Calculated properties

Q: What does r²SCAN+rVV10 give for EtSH adsorbed on hydroxylated monoclinic ZrO2(-111), with 2.3 terminal OH, 2.3 bridging OH and 2.3 H2O per nm² (coverage 0.75 per nm², intact)?
A: The surface distortion energy is 0.14 eV, the deformation energy of the adsorbate is 0.03 eV, the E_int between the deformed adsorbate and surface is -1.14 eV and the nonlocal dispersion contribution to the adsorption energy is -0.35 eV.

Task: estimate the HSE06 result for F on O's site next to Y on Hf's site in HfO2 (Pca21) (charge -1, spin 1/2, on the O site with 3 Hf at a mean 2.10 Å, about C1 symmetry, nucleus: F with 2 Hf at 2.16 to 2.20 Å and 1 Y at 2.36 Å, part of the defect, 2.16 Å from the atom with the most spin) (remark: this charge is never the stable one; the electron may be partly the host's own; in a test radical the isotropic part was over 25% off the all-electron value).
Answer: ¹⁹F isotropic hyperfine interaction A_iso -3.98 MHz and axial component b of the fluorine-19 hyperfine interaction (A∥ = a_iso + 2b) 3.73 MHz

Q: What does r²SCAN+rVV10 give for a ZrS₂-supported SnSSe layer (S-Sn-Se upward) in AbC BaC registry (stacking sequence read from the bottom up, capital letters denote anions, lattice-matched by strain) (remark: not checked against measurements)?
A: The E_VBM(Γ) − E_vac (top side) is -6.272 eV, the layer 1 contribution to the VBM (layers counted from the bottom) is 0.00 %, the layer 2 contribution to the VBM (layers counted from the bottom) is 100 %, the M-valley conduction band edge Ec relative to the vacuum level on the upper side is -5.103 eV, the proportion of the conduction-band-edge state localised in layer 1 from the bottom is 44 % and the proportion of the conduction-band-edge state localised in layer 2 from the bottom is 56 %.

Q: What does r²SCAN give for the 12 O atoms (those within 4 Å of the defect) at an O vacancy holding one H (charge -1; as H on metal; the missing O was bonded to 1 In and 2 Ga; nearest metals Ga at 1.7 Å, Ga at 2.1 Å, Ga at 2.5 Å, In at 3.2 Å and In at 3.4 Å) in amorphous In-Ga-Zn-O (In:Ga:Zn = 1:2:1) (remark: not checked against measurements; a learned potential made the glass; metals trap two of the electrons, and in HSE06 such forms are almost never as stable as charge +1; includes a lasting rearrangement of the glass; without the cell's charged background, about 0.2 eV higher per unit of positive charge)?
A: The mean initial-state ΔEB(O 1s) relative to the same atoms with no defect is -0.09 eV.

Task: estimate the RPBE ΔSCF on r²SCAN+rVV10 geometries result for a C atom (bonded to H, 2 C and Ir; one of 7 alike) of intact adsorbed (1,5-cyclooctadiene)(ethylcyclopentadienyl)iridium on Ir(111) slab with a p(2×2) array of O adatoms in threefold fcc positions (¼ monolayer) (at a coverage of 0.98/nm²) (remark: not checked against measurements; the hole is probably overscreened in this small cell; a charge-transfer final state, so the main line may lie higher).
Answer: core-level C 1s binding-energy shift (relative to C bonded to H, 2 C and Ir in gaseous Ir(EtCp)(cod), a mean over 7 such atoms, after adding the adsorbate-free surface's work function) 0.59 eV

Q: What does binary-encounter-Bethe (BEB) theory on G0W0 levels//ωB97X-D3(BJ) give for gaseous NbO(OH)(OiPr)2 (name: hydroxodiisopropoxooxoniobium) (remark: not checked against measurements)?
A: The σ_max (total electron-impact ionization) is 29.0 Å² and the electron ionization (EI) cross-section peak energy is 81 eV.

Q: What does rev-vdW-DF2//r²SCAN+rVV10 give for RuCp2 adsorbed on zinc-blende ZnS(110), with one H2S for each top Zn, a third of them split into SH and H (not dissociated, surface concentration 0.82E14 cm-2) (remark: not checked against measurements; the surface is metastable, as it has a lower form)?
A: The adsorbate binding energy Eb (more negative = stronger binding) is -0.64 eV.

Q: What does HSE06 on r²SCAN geometries give for a Zn atom (bonded to 4 O; 3.71 Å from the defect) at interstitial H (charge -1; as H on metal; nearest metals Zn at 1.7 Å, Zn at 1.8 Å, Zn at 2.2 Å, Zn at 2.7 Å and Zn at 2.7 Å) in amorphous ternary oxide containing indium and zinc in a mole ratio of 1 to 5 (remark: such values missed their lab check; a learned potential made the glass; usually not the lowest form at this charge)?
A: The ⁶⁷Zn quadrupolar coupling constant C_Q is 17.1 MHz.

Task: estimate the rev-vdW-DF2 result for Rh(EtCp)(CO)2 adsorbed on Rh(111) precovered with 10.2 O per nm² (cell cross-section 1.57 nm^2) (remark: this method missed its lab check on clean surfaces; it may split as it lands).
Answer: coverage-induced change in adsorption energy from the clean surface (positive if weaker) 0.94 eV

Q: What does RPBE ΔSCF on r²SCAN+rVV10 geometries give for a C atom (in C5H7CuO2; bonded to 3 H and C; one of 2 alike) of the adsorbed product of the step Cu(acac)2 → Cu(acac)* + acac* on pristine Al(111) (at a coverage of 0.91/nm²) (remark: its lab check passed, but had no case like this; the product may have lower forms)?
A: The C 1s core-level binding energy (CLBE, Fermi-level reference, aligned to one measured peak) is 285.43 eV.

Q: What does optB86b-vdW on r²SCAN geometries give for Mg migration by the interstitial mechanism in Ni2Si (Pnma) (axes b < a < c) (remark: not checked against measurements; the whole cell distorts, so it may depend on the cell's size)?
A: The energy barrier for migration parallel to [010] is 1.21 eV, the activation energy for migration in three dimensions is 1.65 eV and the solution energy at the highest saddle point, relative to bulk Mg is 4.84 eV.

Task: estimate the optB88-vdW on rev-vdW-DF2 geometries result for an ordered monolayer of the sulfonic acid C10H5F17O3S (R-SO3H → RSO3* + ½ H2, R = 1H,1H,2H,2H-perfluorodecyl) on pristine Au(111) (2.75 molecules/nm², 1 per cell) (remark: not checked against measurements; without the herringbone reconstruction).
Answer: monolayer formation energy per molecule from the uncoated substrate and the vapor (negative values favorable) -1.32 eV